Sn2GeTe4 in P-1, neutral Te monovacancy (5-fold site), 35 atoms per supercell, pure elements as reference
functional: r2SCAN+rVV10+SOC
remark: doubtful: it includes the strain energy of another functional's geometry
ΔE_f: 1.06 eV

Sn4As3S in Cmmm, neutral antisite Sn on the As sublattice (site 1 of 2), 32 atoms per supercell, pure elements as reference
functional: DFT (r2SCAN)
ΔE_f: 0.93 eV

In3AgAu12 in Amm2, neutral antisite Au on the In sublattice (site 2 of 2), 32 atoms per supercell, pure elements as reference
functional: hybrid DFT (HSE06)
remark: doubtful: it includes the strain energy of another functional's geometry
ΔE_f: 0.59 eV

Co3Y2Ge in P63/mmc, neutral Y monovacancy, 36 atoms per supercell, pure elements as reference
functional: hybrid DFT (HSE06)
remark: doubtful: it includes the strain energy of another functional's geometry
ΔE_f: -12.40 eV

In6As5Sb in C2, neutral antisite Sb on the In sublattice (site 2 of 3), 36 atoms per supercell, pure elements as reference
functional: DFT (PBEsol)
remark: doubtful
ΔE_f: 1.49 eV

ScHf5N5 in P-1, neutral N interstitial, 33-atom cell, from the pure elements
functional: hybrid DFT (HSE06)
remark: doubtful: it includes the strain energy of another functional's geometry
ΔE_f: -3.56 eV

Pd6Y2B in P4/mmm, neutral B monovacancy, 36 atoms per supercell, pure elements as reference
functional: hybrid DFT (HSE06)
remark: doubtful: it includes the strain energy of another functional's geometry
ΔE_f: -1.05 eV

ZnTa2N4 in Fd-3m, neutral Zn vacancy, 28-atom cell, from the pure elements
functional: MACE-MPA-0 (machine-learned potential)
ΔE_f: 3.15 eV

ZnPt9Fe2 in P4/mmm, neutral antisite Fe on the Pt sublattice (site 1 of 4), 48 atoms per supercell, pure elements as reference
functional: SevenNet-0 (machine-learned potential)
ΔE_f: -0.14 eV

Al7Zn2Sr3 in C2/m, neutral Sr monovacancy (16-fold site), 36 atoms per supercell, pure elements as reference
functional: optPBE-vdW
remark: doubtful: it includes the strain energy of another functional's geometry
ΔE_f: 1.84 eV

Sn8Ge2S9Se in P1, neutral antisite Sn on the Ge sublattice (next to 5 S and 1 Se), 40 atoms per supercell, pure elements as reference
functional: DFT (LDA)
remark: doubtful: it includes the strain energy of another functional's geometry
ΔE_f: -0.45 eV

WTiCN in P3, neutral Ti monovacancy (site 1 of 3), 36 atoms per supercell, pure elements as reference
functional: r2SCAN+D3(BJ)-ATM+SOC
remark: doubtful: it includes the strain energy of another functional's geometry
ΔE_f: 7.11 eV

Mo5W2Nb in I4/mmm, neutral antisite W on the Nb sublattice, 32 atoms per supercell, pure elements as reference
functional: DFT (r2SCAN)
ΔE_f: 0.43 eV

TiRuAgAl in I-4m2, neutral Ag-on-Ti antisite, 36-atom cell, from the pure elements
functional: DFT (PBEsol)
ΔE_f: 0.54 eV

RbKSe5 in Cm, neutral Se vacancy (4-fold site), 28-atom cell, from the pure elements
functional: DFT (LDA)
remark: doubtful: it includes the strain energy of another functional's geometry
ΔE_f: 1.46 eV

AlGa2Ca5 in Fmmm, neutral Ca monovacancy (14-fold site), 32 atoms per supercell, pure elements as reference
functional: hybrid DFT (HSE06)
remark: doubtful: it includes the strain energy of another functional's geometry
ΔE_f: 1.43 eV

Ga9ZrSc2 in P4/mmm, neutral Ga monovacancy (site 4 of 4), 24 atoms per supercell, pure elements as reference
functional: SevenNet-0 (machine-learned potential)
ΔE_f: 0.95 eV

1T-PdSe2, neutral Pd monovacancy, 27-atom cell, Se-rich growth conditions
functional: DFT (r2SCAN)
remark: doubtful: it includes the strain energy of another functional's geometry
ΔE_f: 1.62 eV

Al10Nb3Ti3 in Cmmm, neutral Ti monovacancy (next to 8 Al and 4 Ti), 32 atoms per supercell, pure elements as reference
functional: r2SCAN+rVV10
remark: doubtful: it includes the strain energy of another functional's geometry
ΔE_f: 1.96 eV

PtIrW2 in P4/mmm, neutral antisite Pt on the W sublattice, 36 atoms per supercell, pure elements as reference
functional: DFT (PBEsol)
remark: doubtful
ΔE_f: 0.19 eV

BiSnLa6 in P4/mmm, neutral La monovacancy (next to 4 Bi and 8 La), 32 atoms per supercell, pure elements as reference
functional: r2SCAN+SOC
remark: doubtful: it includes the strain energy of another functional's geometry
ΔE_f: 0.78 eV

Au3Zr in Pmmn, neutral Au monovacancy (site 1 of 2), 32-atom cell, Zr-rich growth conditions
functional: DFT (PBEsol)
ΔE_f: 0.74 eV

ZnCu4Zr in F-43m, neutral Zr monovacancy, 24 atoms per supercell, pure elements as reference
functional: r2SCAN-L
remark: doubtful: it includes the strain energy of another functional's geometry
ΔE_f: 2.21 eV

Al12WNb2Ti in Cmm2, neutral antisite Nb on the Al sublattice (next to 8 Al, 1 Nb, 1 Ti and 2 W), 48 atoms per supercell, pure elements as reference
functional: BEEF-vdW
remark: doubtful: it includes the strain energy of another functional's geometry
ΔE_f: 1.02 eV